Simulation summary

Mg2CdS3 (No. 43) / r²SCAN / hydrogenic donor binding energy 82.6 meV / effective Bohr radius of a hydrogenic donor 12.4 Å / static dielectric constant for point-charge screening 7.1
Y2TeS2 (No. 71) / r2SCAN+rVV10 / hydrogenic donor binding energy 50.6 meV / effective Bohr radius of a hydrogenic donor 10.7 Å / static dielectric constant for point-charge screening 13.1
AgAl5S8 (No. 216) / r²SCAN / hydrogenic donor binding energy 34.3 meV / effective Bohr radius of a hydrogenic donor 19.2 Å / static dielectric constant for point-charge screening 10.9
ZnBeGe2N4 (No. 82) / r²SCAN / hydrogenic donor binding energy 40.8 meV / effective Bohr radius of a hydrogenic donor 18.0 Å / static dielectric constant for point-charge screening 9.8
SrCu2GeSe4 (No. 40) / r²SCAN / hydrogenic donor binding energy 58.0 meV / effective Bohr radius of a hydrogenic donor 10.2 Å / static dielectric constant for point-charge screening 12.2
Ba2ZnTeO6 (No. 225) / r²SCAN / hydrogenic donor binding energy 12.2 meV / effective Bohr radius of a hydrogenic donor 32.0 Å / static dielectric constant for point-charge screening 18.3
ZnAl2GeN4 (No. 121) / r²SCAN / hydrogenic donor binding energy 53.7 meV / effective Bohr radius of a hydrogenic donor 15.1 Å / static dielectric constant for point-charge screening 8.8
barium tetragermanate (BaGe4O9) (No. 150) / r²SCAN / hydrogenic donor binding energy 70.8 meV / effective Bohr radius of a hydrogenic donor 10.0 Å / static dielectric constant for point-charge screening 10.5
K2Sn2O3 (I213) / r²SCAN / hydrogenic donor binding energy 242.1 meV / effective Bohr radius of a hydrogenic donor 3.4 Å / static dielectric constant for point-charge screening 8.8
BaCu2SnS4 (P3121) / r²SCAN / hydrogenic donor binding energy 17.4 meV / effective Bohr radius of a hydrogenic donor 35.6 Å / static dielectric constant for point-charge screening 11.6
MgCd4Te5 (No. 156) / r2SCAN+rVV10 / hydrogenic donor binding energy 19.1 meV / effective Bohr radius of a hydrogenic donor 39.8 Å / static dielectric constant for point-charge screening 9.5
AgZn2GaSe4 (I-42m) / r2SCAN+rVV10 / hydrogenic donor binding energy 16.4 meV / effective Bohr radius of a hydrogenic donor 44.3 Å / static dielectric constant for point-charge screening 9.9
Mg2HgCdS4 (No. 121) / r2SCAN+rVV10 / hydrogenic donor binding energy 40.1 meV / effective Bohr radius of a hydrogenic donor 19.7 Å / static dielectric constant for point-charge screening 9.2
ZnBe2Te3 (Cc) / r2SCAN+rVV10 / hydrogenic donor binding energy 84.3 meV / effective Bohr radius of a hydrogenic donor 9.1 Å / static dielectric constant for point-charge screening 9.0
ilmenite-type zinc metagermanate (No. 148) / r²SCAN / hydrogenic donor binding energy 21.9 meV / effective Bohr radius of a hydrogenic donor 23.4 Å / static dielectric constant for point-charge screening 14.0
Cd2Si2AsP3 (No. 5) / r²SCAN / hydrogenic donor binding energy 32.7 meV / effective Bohr radius of a hydrogenic donor 17.5 Å / static dielectric constant for point-charge screening 12.5